K3S2O [P3], under biaxial strain of -1.6% in the (0001) plane by SevenNet-l3i5 (machine-learned potential) => volume 27 Å³ per atom
CaMgGe [F-43m] by vdW-DF-cx => calculated band gap 0.9 eV
ordered Sn0.5Ge0.5 [P6_3mc] by DFT-PBEsol => bulk modulus 53 GPa
Cd5S4Se [R3m] by PET-OMAD-S (machine-learned potential) => formation energy -0.6 eV per atom
La2RuScO6 [P4/mmm] by HSEsol => calculated band gap 0.0 eV
In2GaP3 [P3m1] by HSE06@PBE => calculated smallest direct gap 1.073 eV
Ca2FeMoO6 [P21/c] by PBE+U => calculated gap between filled and empty bands at the mesh's k-points, which can be wider than the band gap (0 if under 0.1 eV) 1.76 eV
antimony triselenide [Pnma] by GLLB-SC => hole mass (harmonic mean over directions) 0.482 m_e